| Crystal | Symmetry | System | Functional | Remark | Result |
|---|---|---|---|---|---|
| LaAuZnAs2 | P3m1 | (11-20) surface, 8.6 Å film | DFT (r2SCAN) | - | ionization energy 3.96 eV |
| MgAg2SiTe4 | I-42m | (100) surface, 6.3 Å film | PET-OMAD-S (machine-learned potential) | doubtful: the cells may differ in a second way, such as a distortion that only some of them made, so their differences needn't come from the stated change | surface energy 0.17 J/m2 |
| Cs2CdGeS3O | #1 | - | DFT (PBEsol) | - | effective mass of electrons 0.40 m_0 |
| Ag3Cu2 | I4/mmm | (110) surface, 7.9 Å film | hybrid DFT (HSE06) | doubtful: it includes the strain energy of another functional's geometry | surface energy 0.96 J/m2 |
| In6Se5S | #156 | Zn substitutional on In (site 2 of 6), 1 out of 18 | DFT-LDA | doubtful | total spin magnetic moment of the cell 0.000 μB; largest local magnetic moment (spin contribution) 0.000 μB |
| SnGe2 | I41/amd | (001) surface, 9.0 Å film, hydrogen-capped | hybrid DFT (HSE06) | - | calculated bandgap 1.10 eV |
| Cu2ZnGeTe4 | #121 | As substitutional on Zn, 1 out of 4 | PET-OMat-S+D3(BJ) (machine-learned potential) | - | substitution energy 1.85 eV |
| NiP2 | #58 | - | AM05 | - | density of states N(E) averaged over approximately EF ± 0.4 eV 0.266 states/eV per atom |
| Ga3Al5N4P4 | Pm | - | DFT (r2SCAN) | - | a-axis length 6.151 Å; b-axis lattice constant 3.483 Å; unit-cell parameter c 11.36 Å |
| YNi12 | #139 | neutral O interstitial defect, periodic cell with 26 atoms | DFT (r2SCAN) | - | largest displacement of a host atom 0.206 Å |
| Ge7SbSi16 | #6 | mid pair | PET-OMat-S (machine-learned potential) | - | E(pair) − E(isolated defects) 0.297 eV |
| InSb-IV | #63 | vanadium substitutional on In (site 2 of 2), 1 out of 12 | DFT (r2SCAN) | - | density of states N(E) averaged over approximately EF ± 0.4 eV 0.325 states/eV per atom; spin polarization ratio near the Fermi energy 6.79 %; total spin magnetic moment of the cell 2.733 μB; largest local magnetic moment (spin contribution) 2.514 μB |
| Fe2Ir5Ni2 | - | (001) surface slab, slab thickness of about 11 Å, indexed in the ordered cell, Fe atoms nearest the surface replaced with Cu | hybrid DFT (HSE06) | - | calculated bandgap 0.00 eV |
| MnGaSn | - | (001) film, about 12 Å thick, with Zn for the outermost Sn | DFT (PBEsol) | - | average distance from each atom to its closest neighbor 2.554 Å; vertical height h between the lowest and highest atoms 9.097 Å; distance from a substituted site to the nearest host atom in the film 2.526 Å |
| Mn3GaVSe8 | #160 | - | PBEsol+DMFT | - | highest long-lived on-site d-electron moment in the paramagnetic (PM) phase 3.598 μB; largest instantaneous d-shell magnetic moment 3.772 μB |
| Mo3ReS6Se2 | #25 | neutral S vacancy (next to 2 Mo and 1 Re), 24-atom host supercell, chemical potentials taken from the elemental phases | vdW-DF | doubtful: it includes the strain energy of another functional's geometry | defect formation enthalpy ΔHf 1.68 eV |
| InSb2Se | #160 | two-dimensional crystal, 1 ML | rVV10 | doubtful | E_vac − EF 5.51 eV |
| K2CoSnO4 | #82 | neutral Sn vacancy, periodic cell with 32 atoms | DFT (PBEsol) | - | total spin magnetic moment of the cell 16 μB; largest local magnetic moment (spin contribution) 2.725 μB |
| Cu2SiS3 | #36 | - | DFT (PBEsol) | - | ΔHf -0.50 eV per atom |
| AuSi7C8 | #8 | far configuration | AM05 | - | calculated largest eigenvalue gap in the neighborhood of the Fermi level 0.855 eV; calculated E_LUMO − E_HOMO 0.000 eV |
| SnSi2 | #10 | neutral Si vacancy (site 4 of 4), periodic cell with 24 atoms | hybrid DFT (HSE06) | - | calculated E_LUMO − E_HOMO 0.000 eV |
| PtAlO4 | I41md | F substituting for O (next to 2 Al and 1 Pt), 1 in 16 | N12 | - | density of states N(E) averaged over approximately EF ± 0.4 eV 0.423 states/eV per atom |
| Ba2HfZrSn4O14 | #5 | - | SG4 | - | atomic volume 15.9 Å^3/atom |
| InAl4Sb5 | I-4m2 | neutral Al interstitial, 30-atom cell, from the pure elements | optB88-vdW | doubtful: it includes the strain energy of another functional's geometry | defect formation enthalpy ΔHf 2.26 eV |